According to hybrid DFT (HSE06), a pair made of a substitutional carbon impurity at the nitrogen site and a substitutional beryllium impurity at the boron site (C_N–Be_B) in zinc-blende boron nitride (charge -1, spin 1/2, about C3v symmetry, nucleus: C with 3 B at 1.55 Å and 1 Be at 1.82 Å, part of the defect and with the most spin) has an A_iso(¹³C) of 39.7 MHz, an anisotropic ¹³C HFC A_aniso (A∥ = A_iso + 2A_aniso) of 62.3 MHz, a Voronoi spin population of the atom of 0.562 electrons, a PAW-sphere s spin population of the atom of 0.017 electrons and a p-orbital spin population in the atom's PAW sphere of 0.347 electrons.
At the r2SCAN on r2SCAN+rVV10 geometries level, reacted NiCp2 (split into C10H9Ni (on Mo) and H (on Mo)) on clean (110) surface of molybdenum (θ = 0.89 nm⁻²) (remark: other products may be lower) shows a work function after adsorption of 3.66 eV.
According to transition-state theory on RPBE//r2SCAN+rVV10, the etch step (*O)SiF3 + HCl(g) → *OH + SiClF3(g) (HCl breaking the last Si-O back bond; once the site has reacted with 2 HF) on α-cristobalite SiO₂(101) surface with 4.9 NH₂ groups per nm² (periodic slab with a lateral area of 1.63 nm²) (remark: r2SCAN+rVV10 missed its lab check on barriers; a higher saddle may lie on the way; the surface is metastable, as it has a lower form) has a log10 of the rate of passage through the TS in s⁻¹ per free site from the gas-phase reactant at 1 Torr and 25 °C of -23.8, a log10 of the rate of passage through the TS in s⁻¹ per free site from the gas-phase reactant at 1 Torr and 250 °C of -12.7 and a log10 of the rate of passage through the TS in s⁻¹ per free site from the gas-phase reactant at 1 Torr and 600 °C of -6.8.
According to DFT (r2SCAN), an O atom (bonded to 2 In and 2 Zn; 2.99 Å from the defect) at an O vacancy (charge 0; the missing O was bonded to 3 In and 1 Zn; nearest metals Zn at 1.6 Å, In at 2.1 Å, In at 2.3 Å, In at 2.8 Å and In at 2.9 Å) in a-InGaZnO (In:Ga:Zn = 5:1:6) (remark: such values missed their lab check; a learned potential made the glass) has an oxygen-17 quadrupolar coupling C_Q of 3.76 MHz and a quadrupole asymmetry parameter η of 0.25.
According to r2SCAN ΔSCF on r2SCAN+rVV10 geometries, a Si atom (in Cl3Si; bonded to 3 Cl, and to As of the surface) of reacted SiCl4 (split into Cl3Si (on As) and Cl (on Ga)) on bare (110) face of In₀.₅Ga₀.₅As (θ = 0.69 nm⁻²) (remark: not checked against measurements; the alloy is an ordered stand-in; other products may be lower) has a shift in Si 2p3/2 core ionisation energy relative to silicon attached to 4 Cl in SiCl₄ gas of -2.52 eV, an initial-state component of the Si 2p3/2 binding energy shift with respect to Si coordinated by 4 Cl atoms in gaseous SiCl₄ of -0.30 eV and a final-state term of ΔBE(Si 2p3/2) vs. gas-phase SiCl₄ (reference Si bonded to 4 Cl) of -2.22 eV.
According to r2SCAN+rVV10, a supported Co_6 cluster on bare α-MoO₃(010) (lowest-energy geometry found, no chemical reaction with the support) (remark: this method missed its lab check; an atom lies within the surface; the flat form isn't level) has an energy released per atom on forming the adsorbed cluster from free gas-phase atoms (positive if exothermic) of 3.79 eV, a binding energy relative to separate adsorbed clusters of 4 and 2 atoms (positive if bound) of -0.90 eV and a binding energy relative to separate adsorbed clusters of 3 and 3 atoms (positive if bound) of -0.51 eV.
According to a collision-limit estimate on CCSD(T)//PBE0-D3(BJ), the gas-phase reaction WMeF5 → WF5 + Me (remark: not checked against measurements) has a log10 of the upper-bound first-order rate constant (s⁻¹) in the high-pressure limit at 200 °C of -2.8 and a log10 of the upper-bound first-order rate constant (s⁻¹) in the high-pressure limit at 300 °C of 0.9.
At the rev-vdW-DF2 level, an ordered monolayer of the phosphonic acid C18H39O3P (R-PO(OH)2 → RPO3H* + ½ H2, R = octadecyl) on (110) face of bare copper (grafting density 4.46 molecules/nm², 2 per simulation cell) (remark: this kind of calculation missed its lab check; such changes were mostly too negative; a thicker slab binds a little more weakly) shows a coating-induced work function change of -0.48 eV.